Simulation summary

Pb2MgSSe2 (space group Imm2) was studied in HSE, where its volume per atom equals 25.5 Å^3/atom.